{"compound": "MgAg₂SiS₄ (100) surface", "space_group": "No. 121", "system": "8.2 Å thick layer", "method": "HSEsol", "ionization energy [eV]": 6.3}
{"compound": "HfZrS₂Se₂", "space_group": "No. 8", "system": "two-dimensional crystal, N = 2 layers", "method": "rVV10", "ionization energy [eV]": 6.0}
{"compound": "MnO2", "space_group": "Fd-3m", "system": "(001) surface, 6.0 Å film", "method": "r²SCAN+rVV10", "remark": "not the ground state", "ionization energy [eV]": 6.2}
{"compound": "KNa₂VO₄", "system": "thin (100)-oriented layer, thickness ≈ 14 Å, indices referred to the ordered cell, Se substituted for the outermost O", "method": "vdW-DF3-opt2", "ionization energy [eV]": 6.2}
{"compound": "ZrW2O8", "system": "S substituting for O (1-fold site) in a sheet, 1 in 24", "method": "hybrid DFT (HSE06)", "remark": "doubtful", "ionization energy [eV]": 8.7}
{"compound": "Ca₃Ag₂F₈ (001) surface", "space_group": "No. 10", "system": "9.6 Å thick layer", "method": "r²SCAN+D3(BJ)-ATM", "ionization energy [eV]": 6.5}
{"compound": "ordered Sr₀.₈Ca₀.₂Te (110) surface", "space_group": "No. 139", "system": "13.1 Å thick layer", "method": "DFT (r2SCAN)", "ionization energy [eV]": 4.8}
{"compound": "YInI₆", "space_group": "No. 5", "system": "two-dimensional crystal, 1L", "method": "DFT (r2SCAN)", "ionization energy [eV]": 6.8}
{"compound": "Ba₃NF₃ (010) surface", "space_group": "No. 11", "system": "4.0 Å thick layer", "method": "DFT-PBEsol", "ionization energy [eV]": 2.3}
{"compound": "ordered Si₀.₅Sn₀.₅ (110) surface", "space_group": "No. 199", "system": "10.1 Å thick hydrogen-passivated film", "method": "DFT (LDA)", "ionization energy [eV]": 4.6}
{"compound": "Ba₂OHI", "system": "thin (100)-oriented layer, thickness ≈ 12 Å, indices referred to the ordered cell, Sr substituted for the outermost Ba", "method": "sX-LDA", "ionization energy [eV]": 5.6}
{"compound": "HgZn2S2Se", "space_group": "P3m1", "system": "(11-20) surface, 7.9 Å film", "method": "HISS+SOC", "ionization energy [eV]": 6.7}
{"compound": "PbSn₂SSe₂ (110) surface", "space_group": "No. 139", "system": "11.8 Å thick layer", "method": "DFT (LDA)", "ionization energy [eV]": 4.3}
{"compound": "ordered In₀.₈Ga₀.₂As (100) surface", "space_group": "No. 119", "system": "4.2 Å thick layer", "method": "hybrid DFT (HSE06)", "ionization energy [eV]": 5.5}
{"compound": "Na2LiPSe4", "space_group": "I-4", "system": "(100) surface, 7.1 Å film", "method": "DFT-PBEsol", "ionization energy [eV]": 5.8}
{"compound": "ordered Zr₀.₇₅Ti₀.₂₅S₂", "system": "V_{S} (q = 0) (next to 1 Ti and 2 Zr) in a sheet, cell size N_atoms = 36", "method": "hybrid DFT (HSE06)", "remark": "doubtful", "ionization energy [eV]": 6.3}
{"compound": "ScBiO₃ (001) surface", "space_group": "No. 14", "system": "11.3 Å thick layer", "method": "HSEsol+SOC", "ionization energy [eV]": 6.2}
{"compound": "Ag₄TeO₅ (001) surface", "space_group": "No. 87", "system": "7.8 Å thick layer", "method": "rev-vdW-DF2", "ionization energy [eV]": 5.9}
{"compound": "GaSe (gallium(II) selenide)", "system": "Te_{Se} (site 1 of 3) in a sheet, sublattice concentration 1/18", "method": "PBEsol+D3(BJ)", "ionization energy [eV]": 5.5}
{"compound": "CdZn₃Se₃Te (112̄0) surface", "space_group": "No. 156", "system": "10.3 Å thick layer", "method": "DFT (r2SCAN)", "ionization energy [eV]": 5.5}
{"compound": "AgAt (silver astatide)", "space_group": "No. 216", "system": "(110) surface plane, 9.4 Å thick layer", "method": "optB86b-vdW", "ionization energy [eV]": 5.5}
{"compound": "Ag₂CdSiS₃Se (010) surface", "space_group": "No. 8", "system": "7.8 Å thick layer", "method": "r²SCAN+rVV10", "ionization energy [eV]": 6.2}
{"compound": "ordered CdS₀.₆Se₀.₄ (100) surface", "space_group": "No. 44", "system": "8.4 Å thick layer", "method": "PBEsol+D3(BJ)", "ionization energy [eV]": 5.9}
{"compound": "NdTeCl", "system": "thin (001)-oriented layer, thickness ≈ 8 Å", "method": "hybrid DFT (HSE06)", "remark": "doubtful: this k-mesh is coarse for a metal", "ionization energy [eV]": 6.4}